Within SevenNet-0 (machine-learned potential), RbFeSe2 (#119) (remark: not the ground state; without LO-TO splitting) is found to have a highest zone-center phonon of 203 cm⁻¹. Within HSE06 hybrid DFT, InAl2BP4 (#160) (on the lattice of InAl2BAs4) is found to have a computed smallest direct gap of 0.764 eV.